Computed values

* TlH2N in P21/m, +0.5% biaxial strain in the (001) plane: rev-vdW-DF2 calculated smallest direct gap 0.987 eV
* CaMgSn2P4 in I-4: WC calculated smallest direct gap 1.139 eV
* ScInPbCl6 in P312, +1.5% uniaxial strain along [0001], other dimensions held: LAK calculated smallest direct gap 3.697 eV
* ordered CaS0.8Se0.2 in C2/m, +2.25% shear strain between [001] and [010]: HLE16 calculated smallest direct gap 3.558 eV
* Mg2ZnBN3 in P63/mmc, -1.5% biaxial strain in the (0001) plane: DFT-LDA calculated smallest direct gap 1.100 eV
* Xe in Fm-3m: HSE06+D3 calculated smallest direct gap 7.383 eV, shear modulus (Hill average) 0.83 GPa, Young's modulus (Hill average) 2.13 GPa, elastic constant C11 2.22 GPa, elastic constant C12 1.30 GPa, elastic constant C44 1.25 GPa; vs expt.: Xe (solid, Fm-3m): band gap 9.3 eV (55 K)
* RuFeP4 in P2/m, +2% biaxial strain in the (001) plane: HSE06 hybrid DFT calculated smallest direct gap 1.546 eV, hole mass (harmonic mean over directions) 0.350 m_e, energy relative to the unstrained cell 15.99 meV/atom, mean in-plane stress, positive in tension 9.474 GPa
* Zr4PdPtNi2Si4 in Pm: HSE03 calculated smallest direct gap 0.932 eV
* Mg3Cd2ZnS6 in P-4m2: DFT (PBEsol) calculated smallest direct gap 2.148 eV
* Pb2Zn3Se3Te2 in R3m, at 1 GPa: HSE06 hybrid DFT calculated smallest direct gap 1.681 eV
* ordered Al0.625Ga0.375N in C222, +1.5% uniaxial strain along [100], other dimensions held: mBJ calculated smallest direct gap 3.643 eV
* Mg4CdHgS6 in P1, on the lattice of Mg4CdHgSe6: r2SCAN meta-GGA calculated smallest direct gap 2.080 eV
* KSbI4 in C2/m, +1.5% biaxial strain in the (100) plane: DD-RSH-CAM calculated smallest direct gap 2.707 eV
* CsHgGaF6 in P312: HSE06 hybrid DFT calculated smallest direct gap 5.181 eV
* ordered ScGa2Al0.5In0.5O6 in C2, +1% uniaxial strain along [100]: DD-r2SCANH calculated smallest direct gap 5.675 eV
* LiAlSiGeO6 in P2: DFT (PBEsol) calculated smallest direct gap 4.464 eV